Computed values

When Ag2FeSiS4 (monoclinic) is measured, the density is 4.242 g/cm³ (single crystal, calculated from X-ray cell).
Task: estimate the r2SCAN+rVV10 result for wurtz-kesterite Ag<sub>2</sub>FeSiS<sub>4</sub>.
Answer: calculated density 4.33 g cm⁻³, signed distance to the hull of all other phases (positive above) 9 meV atom⁻¹ and E<sub>coh</sub> per atom 4.04 eV atom⁻¹